{"formula": "Ge4S7Se", "sg": "P3m1", "case": "P substituting for S (site 2 of 7), 3.57% P", "xc": "PBE+D3(BJ)", "remark": "doubtful", "cell spin magnetic moment [μB]": 0.250, "max. atomic spin moment ms [μB]": 0.055}
{"formula": "(010)-oriented AlNbO4 surface", "sg": "Pnc2, #30", "case": "4.6 Å film", "xc": "PBEsol", "mean nearest-neighbour (NN) spacing [Å]": 1.758, "geometric slab thickness excluding atomic radii [Å]": 4.830, "minimum distance between any two atoms [Å]": 1.701}
{"formula": "AgCu2Cl3", "sg": "I-4m2, #119", "xc": "HSE06", "computed electronic band gap [eV]": 2.07}
{"formula": "WMoSeTe3", "sg": "P3m1, #156", "case": "point defect W_Te^× (site 1 of 3), 24-atom cell, from the pure elements", "xc": "rev-vdW-DF2", "defect formation enthalpy ΔHf [eV]": 4.60}
{"formula": "Ti4SiPd", "sg": "P-6m2", "case": "(11-20) surface, 4.5 Å film", "xc": "PBEsol", "N(E) within ~0.2 eV of EF [states/eV per atom]": 1.905}
{"formula": "AgCuBr2", "sg": "R3m, #160", "case": "point defect Hg_Ag, 1 in 7", "xc": "PBE", "substitution energy [eV]": 0.23}
{"formula": "(11-20)-oriented InGaNSb surface", "sg": "P3m1, #156", "case": "5.8 Å film", "xc": "PBE+D4", "work function φ [eV]": 4.58}
{"formula": "(010)-oriented ordered W0.5Mo0.5Si2 surface", "sg": "P21/m, #11", "case": "9.0 Å film", "xc": "PBE", "work function φ [eV]": 4.15}